Calculated properties

SiO2 on Si(001) (model 3), Si atom (bonded to 1 F at 1.61 Å and 3 Si at 2.31 to 2.37 Å; bonded to the added F; 0.9 Å into the Si from the interface) at a Si dangling bond (backed by three Si, a centre of the Pb family) with added F (charge 0; 0.5 Å into the Si from the interface) in a stack | HSE06 hybrid DFT (remark: one small model of the interface) | q_IAO(Si) in the ground state 0.58 e